Computed values

| compound | symmetry | system | functional | share of the lattice thermal conductivity that is tunnelling between modes at 300 K by the Boltzmann equation in a learned potential [%] | share of the heat-carrying phonons' scattering that is by four-phonon collisions at 300 K by the Boltzmann equation in a learned potential [%] | free path beyond which half of the heat is carried at 300 K by the Boltzmann equation in a learned potential [nm] | lattice thermal conductivity along a at 300 K by the Boltzmann equation in a learned potential [W/(m K)] | lattice thermal conductivity along b at 300 K by the Boltzmann equation in a learned potential [W/(m K)] | lattice thermal conductivity along c at 300 K by the Boltzmann equation in a learned potential [W/(m K)] |
|---|---|---|---|---|---|---|---|---|---|
| ZnAlAsSe | R3m, #160 | temperature: 300, grain: 20 | Boltzmann equation in PET-MAD, on a structure that the potential relaxed and DFT didn't | 0.74 | 13.2 | 99.9 | 19.84 | 19.84 | 12.65 |
| RhNbO4 | I41md, #109 | temperature: 300 | Boltzmann equation in PET-MAD, on a structure that the potential relaxed and DFT didn't | 6.37 | 8.8 | 32.9 | 8.61 | 8.61 | 9.99 |
| KNaGa2Sb8 | Pmn21, #31 | temperature: 300 | Boltzmann equation in PET-MAD, on a structure that the potential relaxed and DFT didn't | 14.51 | 20.4 | 8.9 | 1.36 | 0.34 | 0.36 |
| SmBiAl2O6 | Pmn21 | temperature: 300 | Boltzmann equation in PET-OMat, on a structure that the potential relaxed and DFT didn't | 27.87 | 11.5 | 3.9 | 3.51 | 2.47 | 3.14 |